Simulation summary

conversion of adsorbed Al(C2H5)3F and adsorbed RuF4 into adsorbed Al(C2H5)2F and adsorbed Ru(C2H5)F4 on Al-terminated RuAl(100)
functional: harmonic transition-state theory on RPBE//rev-vdW-DF2
remark: the barrier may be too low, as DFT didn't follow the whole path
log10(k_f/s⁻¹) at 200 °C, per site at unit coverages: -0.5
log10(k_f/s⁻¹) at 300 °C, per site at unit coverages: 1.9
log10(k_f/s⁻¹) at 400 °C, per site at unit coverages: 3.6
log10 of the backward rate constant in site⁻¹ s⁻¹ at 300 °C and unit coverages: 2.1

AlHBr2* → AlHBr* + Br* on Mo(110)
functional: harmonic transition-state theory on r2SCAN+rVV10//rev-vdW-DF2
remark: the same calculation in rev-vdW-DF2 missed its lab check on barriers; the saddle is mainly another motion than the bond's breaking
log10 k_fwd (s⁻¹) at 200 °C: 12.4
log10 k_fwd (s⁻¹) at 300 °C: 12.3
log10 k_fwd (s⁻¹) at 400 °C: 12.3
base-10 logarithm of the reactive sticking coefficient at 300 °C: 0.0

electron-impact fragmentation of SiH3Br gas into the cation SiH2Br⁺ and the atomic anion H⁻
functional: r2SCAN-D4//ωB97X-D3(BJ)
remark: not checked against measurements
thermodynamic threshold energy at 0 K: 10.92 eV

free pair of neutral technetium and lanthanum atoms, lowest electronic state found, relative to the separate atoms
functional: scalar-relativistic PBE0
remark: not checked against measurements
interatomic potential at 1.4 Å: 32.45 eV
interatomic potential at 1.5 Å: 17.34 eV
interatomic potential at 1.6 Å: 7.936 eV
interatomic potential at 1.8 Å: -1.014 eV
interatomic potential at 2 Å: -3.648 eV

the aqueous cleavage of the In-O bond of In(OH)2(H2O)-OIn(OH)2(H2O) (a cluster model of In2O3) by H2PO4⁻, 3 further explicit waters, etchant at 1 mol/L, an alternative to the lowest path found, a path on which the metal first binds the new group
functional: ωB97M-V/C-PCM//B3LYP-D4
remark: this method missed its lab check; rough, as a constrained structure stands in for a saddle; the metal has fewer neighbors than in many solids, so may react far more easily than its film; the metal may hold too few waters; ωB97M-V's barriers on metals are below measured ones; forms with a further bridge, which can be much lower, were left out
overall free-energy barrier ΔG‡ (25 °C, largest climb from the reactants or any earlier minimum): 61.9 kJ mol⁻¹

the gas-phase dissociative electron attachment e⁻ + GaClBr2 → GaBr2 + Cl⁻
functional: PBE0-D3(BJ)//ωB97X-D3(BJ)
remark: not checked against measurements
thermodynamic threshold energy at 0 K: 0.46 eV

Cl atom transfer from adsorbed SiCl2N(CH3)2 to the Si-terminated (112) surface of tetragonal MoSi2, leaving SiClN(CH3)2*
functional: harmonic transition-state theory on r2SCAN+rVV10//rev-vdW-DF2
remark: the same calculation in rev-vdW-DF2 missed its lab check on barriers
log10 k_fwd (s⁻¹) at 200 °C: 10.0
log10 k_fwd (s⁻¹) at 300 °C: 10.5
log10 k_fwd (s⁻¹) at 400 °C: 10.9
log10 of the backward rate constant in site⁻¹ s⁻¹ at 300 °C and unit coverages: 9.0

InGaZnO4 (amorphous, low density, 5.24 g/cm³), O atom (bonded to 1 In and 2 Ga at 1.83 to 2.12 Å), defect-free, quenched sample 5
functional: r2SCAN with semicore states
remark: such values missed their lab check; a learned potential made the glass
¹⁷O quadrupole coupling constant (C_Q): 5.29 MHz

bare MgO (100) substrate, surface O atom (bonded to 5 Mg, and to Al of the adsorbate; 0.2 Å above the adsorbate-free surface's top heavy atom) beside intact adsorbed AlMe3, coverage 0.71 per nm²
functional: HSE06 ΔSCF on r2SCAN+rVV10 geometries
remark: its lab check passed, but had no case like this
E_B(O 1s) (adsorbate-free surface E_vac = 0, calibrated to one experimental line): 534.61 eV
O 1s chemical shift referenced to the substrate's own O 1s line: 0.92 eV

Si2Ti (space group Fddd), Ag diffusion by exchange with a vacancy, on Ti's site, paired with a vacancy of Ti, axes a < b < c
functional: r²SCAN
remark: not checked against measurements
vacancy–solute binding energy, positive for attraction: 0.45 eV

regular Si-O bond near the interface of orthorhombic Hf0.5Zr0.5O2(100) on amorphous SiO2, 0.6 Å into the amorphous SiO2 from interface 1, total charge 0, reaction: among the atoms of Si-O + H2O, a step that breaks Hf-O, Hf-O and O-H and forms Hf-O and O-H
functional: HISS
remark: one path at one site in one model; a more direct path may be much lower; not checked against measurements
transition-state energy, E_TS, with the bare neutral site and H2O in the gas phase as the energy zero: 0.99 eV

H-containing amorphous SiOCN (11 at.% H, simulated as Si40O40N18C10H14), reaction Si-N + H2O → Si-OH + H-N of one molecule with one Si-N bond, at one 1.68 Å bond picked for a low transition state, with the attacked Si bonded to 3 O and 1 N, and the leaving N to 1 H and 2 Si at angles of 118° and 125° to the bond
functional: r2SCAN on r2SCAN+rVV10 geometries
remark: not checked against measurements; the glass is a bond-switching model
pre-reactive complex energy relative to the separated reactants (free molecule and empty glass): -0.47 eV